First-principles data

Within r2SCAN meta-GGA, orthorhombic Sc8BiSb3S4 (Fmm2, No. 42) is found to have a mass density of 4.993 g cm⁻³, a mean nearest-neighbor separation of 2.721 Å, a cell length a of 7.826 Å, a unit cell dimension b of 13.09 Å, a c-axis length of 13.79 Å and an average nearest-neighbor distance around Sb (CN = 6) of 2.910 Å.

tetragonal Cs2KMoBr4Cl2 (I4/mmm, No. 139) was studied in HSE06 hybrid DFT, where its mass density equals 3.633 g cm⁻³, its mean nearest-neighbor separation equals 2.870 Å, its cell length a equals 8.142 Å, its c-axis length equals 10.91 Å, its avg. NN distance (Br) equals 2.603 Å and its avg. NN distance (Cl) equals 2.440 Å.

La2CoPdGe2N2 (P-4m2) was studied in r2SCAN meta-GGA, where its mass density equals 7.671 g cm⁻³, its mean nearest-neighbor separation equals 2.156 Å, its average nearest-neighbor distance around Pd (CN = 8) equals 2.578 Å and its average nearest-neighbor distance around Co (CN = 8) equals 2.578 Å.

Within r2SCAN meta-GGA, monoclinic Sr4Ni3PdIn4 (Pm, No. 6) is found to have a mass density of 6.378 g cm⁻³, a mean nearest-neighbor separation of 2.863 Å, a cell length a of 7.529 Å, a unit cell dimension b of 4.511 Å, a c-axis length of 8.374 Å and a conventional unit-cell parameter β of 90.40 degrees.

rhombohedral Hf8AlGa3N4 (R-3m, No. 166) was studied in r2SCAN meta-GGA, where its mass density equals 11.62 g cm⁻³, its mean nearest-neighbor separation equals 2.395 Å, its cell length a equals 6.370 Å, its c-axis length equals 20.99 Å, its average nearest-neighbor distance around Ga (CN = 12) equals 3.038 Å and its average nearest-neighbor distance around Al (CN = 12) equals 3.041 Å.

Within r2SCAN meta-GGA, Sn2SiGe (P63mc) is found to have a mass density of 5.036 g cm⁻³, a mean nearest-neighbor separation of 2.512 Å, a cell length a of 4.284 Å, a c-axis length of 14.03 Å, an average nearest-neighbor distance around Ge (CN = 4) of 2.577 Å and an average nearest-neighbor distance around Si (CN = 4) of 2.562 Å.

monoclinic Ag2Ga2SSe3 (C2, No. 5) was studied in r2SCAN meta-GGA, where its mass density equals 5.426 g cm⁻³, its mean nearest-neighbor separation equals 2.400 Å, its cell length a equals 12.29 Å, its unit cell dimension b equals 6.006 Å, its c-axis length equals 5.881 Å and its conventional unit-cell parameter β equals 118.4 degrees.

monoclinic CePd2Al7In (Cm, No. 8) was studied in DFT (PBEsol), where its mass density equals 5.511 g cm⁻³, its mean nearest-neighbor separation equals 2.579 Å, its cell length a equals 11.63 Å, its unit cell dimension b equals 4.427 Å, its c-axis length equals 9.153 Å and its conventional unit-cell parameter β equals 122.9 degrees.

monoclinic Y4Ru4Ga (C2/m, No. 12) was studied in r2SCAN meta-GGA, where its mass density equals 7.175 g cm⁻³, its mean nearest-neighbor separation equals 2.655 Å, its cell length a equals 10.21 Å, its unit cell dimension b equals 4.306 Å, its c-axis length equals 9.260 Å and its conventional unit-cell parameter β equals 109.4 degrees.

monoclinic AlInV2O8 (C2/m, No. 12) was studied in r2SCAN meta-GGA, where its mass density equals 4.241 g cm⁻³, its mean nearest-neighbor separation equals 1.760 Å, its cell length a equals 8.279 Å, its unit cell dimension b equals 5.598 Å, its c-axis length equals 6.280 Å and its conventional unit-cell parameter β equals 90.11 degrees.

Within r2SCAN meta-GGA, monoclinic Au5Sn (C2/m, No. 12) is found to have a mass density of 16.55 g cm⁻³, a mean nearest-neighbor separation of 2.938 Å, a cell length a of 5.132 Å, a unit cell dimension b of 8.852 Å, a c-axis length of 5.137 Å and a conventional unit-cell parameter β of 108.4 degrees. In the lab, Au5Sn (ζ', hcp, R32) shows a density of 17.08 g/cm³.

Within r2SCAN meta-GGA, monoclinic BaSnPbTe3 (C2/m, No. 12) is found to have a mass density of 6.317 g cm⁻³, a mean nearest-neighbor separation of 3.288 Å, a cell length a of 24.58 Å, a unit cell dimension b of 4.706 Å, a c-axis length of 8.152 Å and a conventional unit-cell parameter β of 109.4 degrees.

Within r2SCAN meta-GGA, trigonal ScGa2F9 (P-3m1, No. 164) is found to have a mass density of 3.416 g cm⁻³, a cell length a of 5.456 Å, a c-axis length of 6.702 Å and an average nearest-neighbor distance around Sc (CN = 6) of 2.011 Å.

Within HSE06+D3, monoclinic In4TeSe2S (P2/m, No. 10) is found to have a mass density of 5.209 g cm⁻³, a mean nearest-neighbor separation of 2.623 Å, a cell length a of 7.016 Å, a unit cell dimension b of 4.067 Å, a c-axis length of 17.36 Å and a conventional unit-cell parameter β of 90.81 degrees.

Y3WHf3N8 (R-3m) was studied in r2SCAN meta-GGA, where its mass density equals 9.283 g cm⁻³, its mean nearest-neighbor separation equals 2.208 Å, its cell length a equals 6.433 Å, its c-axis length equals 16.44 Å and its average nearest-neighbor distance around Y (CN = 6) equals 2.401 Å.

orthorhombic La2Mn4RhB4 (Fmmm, No. 69) was studied in r2SCAN meta-GGA, where its mass density equals 7.209 g cm⁻³, its mean nearest-neighbor separation equals 2.254 Å, its cell length a equals 5.283 Å, its unit cell dimension b equals 10.01 Å, its c-axis length equals 11.21 Å and its average nearest-neighbor distance around Mn (CN = 4) equals 2.099 Å.